According to LAK on r2SCAN geometries, an In atom (bonded to 5 O; to 6 O without the defect; 2.77 Å from the defect) at an O vacancy (charge +2; the missing O was bonded to 3 In and 1 Ga; nearest metals In at 2.2 Å, Ga at 2.3 Å, In at 2.3 Å, In at 2.8 Å and Ga at 3.1 Å) in a-In-Ga-O (cation ratio In:Ga = 3:1) (remark: such values missed their lab check, which had only other elements; a learned potential made the glass) has a nuclear quadrupole interaction constant C_Q(¹¹⁵In) of -212 MHz.
At the HSE06 on r2SCAN geometries level, an O atom (bonded to 2 In and 1 Ga at 1.86 to 2.22 Å) in a-In-Ga-O (cation ratio In:Ga = 1:1) (no defects, quench #4) (remark: such values missed their lab check; a learned potential made the glass) shows a C_Q (e²qQ/h) of ¹⁷O of 3.02 MHz.
At the ωB97M-V/SMD//B3LYP-D4 level, the aqueous cleavage of the Hf-O bond of Hf(OH)3-OHf(OH)3 (a cluster model of HfO2) by acid hydrolysis with H3O⁺ (no further explicit waters, etchant at 1 mol/L, hydrolysis) (remark: this method missed its lab check; includes the metal's uptake of water; the metal may hold too few waters; with so few waters the separated reactants lie too high, so the etchant seems too reactive; forms with a further bridge, which can be much lower, were left out) shows a reactant-complex free energy at 25 °C, referenced to the free reactants of -92.6 kJ/mol, a free energy change from the separate reactants to the Hf-O bond-breaking transition state at 25 °C of -25.6 kJ/mol and a Gibbs energy ΔG of the post-reactive complex relative to the reactants at infinite separation (25 °C) of -29.2 kJ/mol.
At the ωB97M-V/SMD//B3LYP-D4 with 12 explicit outer waters level, the loss of H⁺ from the neutral complex [Co(C₄H₄O₆)(H₂O)₃] to give [Co(C₄H₃O₆)(H₂O)₃]⁻ in water (ligand, in any protonation state: L-tartrate) (remark: this method missed its lab check; the method's mean absolute error on like measurements is 1.6 log units) shows a pK_a at 25 °C of 7.8 and a ΔrG⦵(25 °C) of 44.5 kJ/mol.
At the ωB97M-V//ωB97X-D3(BJ) level, the gas-phase dissociation InBr3(OMe2)⁻ (in loosely held pieces) → InBr3⁻ + Me2O (remark: not checked against measurements) shows a dissociation energy D_0 of 0.21 eV.
At the RPBE on rescaled rev-vdW-DF2 geometries level, F at a subsurface interstitial site of the Al/Sc-terminated Al₃Sc(111) surface (least tightly bound of 9 adsorbed F per cell (10.3 per nm²), incorporated at its most favorable site 2.15 to 4.3 Å into the slab, with the others kept on the surface) (remark: the same calculation in rev-vdW-DF2 missed its lab check on pure metals; reference state: metastable, as a structure with a displaced host atom lies lower) shows an energy relative to adsorbed F of 2.16 eV.
According to r2SCAN+rVV10, a shorted SrRuO₃(001)/PbTiO₃(001)/SrRuO₃(001) MFM stack (tetragonal P4mm ferroelectric, SrO electrode termination) (9 cation planes thick, ending in TiO2, cubic perovskite SrRuO3 strained to fit the film, abrupt single-domain model, polarity named as it started, planes counted from the interface that the polarization points away from) (remark: not checked against measurements; the film lost most of its polarization as it relaxed) has a layer-projected DOS at the Fermi energy, cation layer 1 of 0.013 per eV per cation, a layer-projected DOS at the Fermi energy, cation layer 2 of 0.0016 per eV per cation, a layer-projected DOS at the Fermi energy, cation layer 3 of 0.00022 per eV per cation, a layer-projected DOS at the Fermi energy, cation layer 4 of 4.4e-05 per eV per cation, a layer-projected DOS at the Fermi energy, cation layer 5 of 5.2e-05 per eV per cation and a layer-projected DOS at the Fermi energy, cation layer 6 of 4.4e-05 per eV per cation.
At the PBEsol on HSE06 geometries level, an O-site vacancy in m-hafnium(IV) oxide (charge +1, spin 1/2, on the O site with 3 Hf at a mean 2.08 Å, about C1 symmetry, nucleus: O with 4 Hf at 2.11 to 2.31 Å, 4.41 Å from the atom with the most spin) shows a ¹⁷O Fermi contact term of -11.2 MHz, an axial component of the ¹⁷O hyperfine tensor, (A∥ − A_iso)/2 of -3.92 MHz, a ¹⁷O quadrupolar coupling constant CQ of -0.72 MHz and a net spin within the atom's Voronoi cell of 0.064 electrons.
At the r2SCAN+rVV10 level, zinc-blende-type Al₀.₇₅Sc₀.₂₅N alloyed with Gd at a cation fraction of 2.08% (no applied stress, one SQS realization with cell contents Al₃₅Sc₁₂GdN₄₈) shows a crystal volume per cation-sublattice site of 22.93 Å3.
According to r2SCAN ΔSCF on r2SCAN+rVV10 geometries, an O atom (in OH; bonded to H, and to 2 Ir of the surface; donating an H bond to O) of reacted H2O2 (split into 2 × OH (on Ir)) on 0.25 ML O(fcc)/Ir(111)-(2×2) (at a coverage of 0.98/nm²) (remark: other products may be lower) has a binding energy of the O 1s photoemission line (zero at the Fermi level, calibrated using one measured line) of 530.10 eV.
According to r2SCAN-D4//ωB97X-D3(BJ), the gas-phase dissociation RhH(chd) → Rh(chd) + H (chd: 1,3-cyclohexadiene) (remark: not checked against measurements) has a BDE(0 K) of 3.10 eV.
According to transition-state theory on r2SCAN+rVV10, the reaction Ru(EtCp)2 → Ru(EtCp)* + EtCp* (Ru(EtCp)2 = bis(ethylcyclopentadienyl)ruthenium) at a full inhibitor layer of acetylacetone (enol) (bound by Hacac → C5H7O2* + ½ H2; 3.3 per nm²) on bare molybdenum(110) (1.54 nm² slab cell, gas phase at 10 Pa) (remark: not checked against measurements; a surface atom is drawn up, over an unknown barrier; from a constrained structure, not a true saddle; the final products' energy is unknown; with estimated vibrations) has a log10 of the net turnover frequency in s⁻¹ at 150 °C, neglecting competing reactions of -71.9, a log10 of the net turnover frequency in s⁻¹ at 250 °C, neglecting competing reactions of -58.5 and a log10 of the net turnover frequency in s⁻¹ at 350 °C, neglecting competing reactions of -49.3.